Calculated properties

1. inverse spinel MgGa2O4 in Imma, -2.4% [010] uniaxial strain, lateral dimensions fixed: PBE (remark: doubtful) hole eff. mass (directional harmonic avg.) 0.890 mₑ